DFT results

formula  symmetry  case  method  remark  result
wurtzite AlN  P63mc  Hf on Al's site, net spin 1 μB at charge 0 and 2 μB at charge -1  r2SCAN meta-GGA  the spin is unsure  generalized coordinate change ΔQ, charge states 0/-1 2.32 amu^½ Å; maximum displacement of any atom between the q = 0 and q = -1 geometries 0.14 Å
diamond cubic Si  Fd-3m  Au on Si's site next to N on Si's site, net spin 1 μB at charge +1 and 2 μB at charge 0  r2SCAN meta-GGA  the spin is unsure  generalized coordinate change ΔQ, charge states +1/0 1.33 amu^½ Å; maximum displacement of any atom between the q = +1 and q = 0 geometries 0.08 Å
baddeleyite-type hafnium(IV) oxide  -  oxygen vacancy complexed with substitutional scandium on the hafnium site, O sublattice position coordinated by 4 Hf atoms, mean separation 2.20 Å, total spin magnetization 1 μB (charge state 0), 0 μB (charge state -1), metastable state of the 0 defect  r2SCAN meta-GGA  -  generalized coordinate change ΔQ, charge states 0/-1 2.72 amu^½ Å; maximum displacement of any atom between the q = 0 and q = -1 geometries 0.10 Å
α-Al2O3  R-3c  C on O's site next to interstitial H, net spin 1 μB at charge +2 and 0 μB at charge +1, in a metastable form at charge +2  HISS  one charge is never the lowest (negative U)  generalized coordinate change ΔQ, charge states +2/+1 1.86 amu^½ Å; maximum displacement of any atom between the q = +2 and q = +1 geometries 0.47 Å
alpha-quartz silicon(IV) oxide  #154  substitutional carbon on the oxygen site complexed with substitutional arsenic on the silicon site, N↑ − N↓ equivalent to 0 μB at q = +1 and 1 μB at q = 0  HSE06 hybrid DFT  it has rearranged away from the named sites; the same atoms are lower as another defect  generalized coordinate change ΔQ, charge states +1/0 2.55 amu^½ Å; maximum displacement of any atom between the q = +1 and q = 0 geometries 0.29 Å
β-trisilicon tetranitride  -  nitrogen vacancy complexed with substitutional aluminum on the silicon site, N sublattice position coordinated by 3 Si atoms, mean separation 1.74 Å, total spin magnetization 1 μB (charge state -1), 0 μB (charge state -2)  r2SCAN meta-GGA  the pair isn't bound at some charges  generalized coordinate change ΔQ, charge states -1/-2 1.48 amu^½ Å; maximum displacement of any atom between the q = -1 and q = -2 geometries 0.18 Å
wurtzite gallium mononitride  -  substitutional indium on the gallium site complexed with substitutional iron on the gallium site, μ_tot(q = 0) = 5 μB, μ_tot(q = -1) = 4 μB, q = -1 in a metastable atomic configuration  HISS  -  generalized coordinate change ΔQ, charge states 0/-1 0.96 amu^½ Å; maximum displacement of any atom between the q = 0 and q = -1 geometries 0.09 Å